DFT results

Na2InBr3 (space group P4/nmm); HSE06; calculated band gap E_g 2.76 eV
Ca2TiO4 (space group Pmc21); r2SCAN; calculated band gap E_g 2.96 eV
BiSbCl4 (space group P21); r²SCAN+rVV10; calculated band gap E_g 1.73 eV
YSbP4 (space group P21/m); r2SCAN; calculated band gap E_g 0.27 eV
CsGeBr2Cl (space group Cmcm); HSE06; calculated band gap E_g 3.12 eV
Li3PbI5 (space group Cm); r²SCAN+rVV10; calculated band gap E_g 2.43 eV
CsAsO2 (space group Ama2); HSE06; calculated band gap E_g 4.73 eV
NaLa2FeO6 (space group R-3); r²SCAN+U; calculated band gap E_g 1.81 eV
Ti2O3S (space group C2); HSE06; calculated band gap E_g 1.43 eV
Na3Sr3GaAs4 (space group P63mc); r2SCAN; calculated band gap E_g 0.82 eV
Si2O3Te (space group Ima2); r2SCAN; calculated band gap E_g 3.68 eV
Y2CO (space group R-3m), start: HSE06; GW (G₀W₀@HSE06); calculated band gap E_g 0.53 eV
KBaHg2Sn2 (space group P-6m2); r2SCAN; calculated band gap E_g 0.00 eV
LiGaGeS4 (space group I-4); DD-r²SCANH with spin-orbit coupling; calculated band gap E_g 4.51 eV
HfSeS2 (space group Pm); HSE06; calculated band gap E_g 1.07 eV
CaAuAs (space group P63/mmc); HSE06; calculated band gap E_g 0.00 eV